* Si(100)-(2×1) with every dimer capped by one NH2 and one H, the NH2 groups aligned on one side of the row, C atom (bonded to 3 H and In; one of 3 alike) of intact adsorbed InMe3, adsorbed at an areal density of 0.85/nm²: PBEsol ΔSCF on r2SCAN+rVV10 geometries (remark: not checked against measurements) C 1s BE shift relative to C coordinated to 3 H and one In in trimethylindium (TMI) vapor -2.05 eV
* clean GaN (10-10), reaction C3H8(g) → CH(CH3)2* + H* (dissociative adsorption; CH(CH3)2 goes to the Ga atom and H to the N atom) at two bonded surface atoms (bare Ga and bare N), cell cross-section 1.32 nm² parallel to the surface: RPBE//r2SCAN+rVV10 (remark: r2SCAN+rVV10 missed its lab check on barriers) activation energy with respect to the adsorbed reactant 1.19 eV, TS energy vs. separated reactants 1.47 eV, reverse barrier 2.32 eV, energetic span of the reaction path (largest rise from any state to a later one) 1.47 eV
* monoclinic hafnium(IV) oxide, interstitial calcium atom (Ca_i), most stable configuration on the diffusion path: r²SCAN (remark: a rival form or path lies close; not checked against measurements) P_min (q = +2, EF at VBM), lowest principal value of the elastic dipole tensor Pij (P > 0 for expansion) 9.2 eV, intermediate principal double-force moment of the defect (elastic dipole, positive = expansive), charge +2, Fermi level at the top of the valence band 21.7 eV, largest eigenvalue of the defect force-dipole tensor at charge +2, with the Fermi level at the valence band edge (positive when the defect expands the lattice) 24.5 eV
* gas-phase reaction GaMe2(nBu) → GaHMe2 + C4H8, C4H8: 1-butene: ωB97M(2)//PBE0-D3(BJ) (remark: not checked against measurements) ΔrH(298 K) 107.2 kJ/mol
* reaction Ta((CH3)3CN)(N(CH3)2)2N* → Ta((CH3)3CN)(N(CH3)2)N* + N(CH3)2* on N-terminated ε-TaN(10-11): harmonic transition-state theory on RPBE//rev-vdW-DF2 log10 k_fwd (s⁻¹) at 200 °C 2.1, log10 k_fwd (s⁻¹) at 300 °C 3.6, log10 k_fwd (s⁻¹) at 400 °C 4.7, log10 of the backward rate constant in site⁻¹ s⁻¹ at 300 °C and unit coverages -2.4
* CH3OH adsorbed on Ru(10-15) precovered with 1.8 PhEt per nm², 1.69 nm² cell, PhEt: ethylbenzene: r2SCAN+rVV10//rev-vdW-DF2 (remark: the same calculation in rev-vdW-DF2 missed its lab check on clean surfaces) ΔE_ads (negative for stable adsorption) -0.79 eV
* SiN(CH3)2_ads + H_ads → HN(CH3)2_ads + Si_ads on nickel-terminated δ-Ni2Si(100) (lattice constants b < a < c): harmonic transition-state theory on optB88-vdW//rev-vdW-DF2 (remark: the same calculation in rev-vdW-DF2 missed its lab check on barriers) log10 of the forward rate constant in s⁻¹ at 200 °C, per site at unit coverages -4.6, log10 of the forward rate constant in s⁻¹ at 300 °C, per site at unit coverages -1.6, log10 of the forward rate constant in s⁻¹ at 400 °C, per site at unit coverages 0.6
* clean (111) surface of bixbyite In2O3, reaction In* + 3 HCl(g) + 2 NMe3(g) → In vacancy holding 3 H + InCl3(NMe3)2(g) at a top In atom (originally bonded to 5 O), simulation cell with a 1.78 nm² cross-section parallel to the surface: ωB97M-V//r2SCAN+rVV10 (remark: not checked against measurements) net reaction energy per atom removed -4.05 eV
* amorphous 3:1:1 indium-gallium-zinc oxide, Zn atom (bonded to 4 O; 3.76 Å from the defect) at an O vacancy (charge +2; the missing O was bonded to 2 In and 1 Zn; nearest metals In at 2.6 Å, In at 2.6 Å, Zn at 2.9 Å, Ga at 3.1 Å and In at 3.5 Å): r²SCAN (remark: such values missed their lab check; a learned potential made the glass; includes a lasting rearrangement of the glass; the sign means little, as η is near 1) zinc-67 quadrupolar coupling C_Q -20.6 MHz, electric field gradient asymmetry parameter 0.98
* reaction CoCp(CO)2* + H* → Co(CO)2* + CpH* on Co(0001): harmonic transition-state theory on rev-vdW-DF2 (remark: this method missed its lab check on barriers; only an estimate, as no saddle converged) log10 of the forward rate constant in s⁻¹ at 200 °C, per site at unit coverages -10.0, log10 of the forward rate constant in s⁻¹ at 300 °C, per site at unit coverages -5.9, log10 of the forward rate constant in s⁻¹ at 400 °C, per site at unit coverages -3.1, log10 of the backward rate constant in site⁻¹ s⁻¹ at 300 °C and unit coverages -1.8
* amorphous Si3N4 with 4.3 NH2 and 4.3 NH per nm², reaction Mo(CO)6 → Mo(CO)5* + CO at a full inhibitor layer of butylamine (bound by BuNH2 → C4H11N*; 1.7 per nm²), less one molecule per cell,, 1.16 nm² cell: r2SCAN+rVV10 (remark: one patch of a glass that a learned potential made; the slab has a lower form) Bader charge of the reacting N atom at the transition state -1.54 e, Bader charge of the reacting Mo atom at the transition state 1.46 e, Bader charge of the reacting C atom at the transition state 1.14 e
* amorphous In-Ga-Zn oxide (In:Ga:Zn = 4:1:1), O atom (bonded to 2 In and 2 Ga at 1.91 to 2.40 Å), defect-free, quenched sample 3: HSE06 on r2SCAN geometries (remark: such values missed their lab check; a learned potential made the glass) ¹⁷O NMR quadrupolar coupling parameter C_Q 2.69 MHz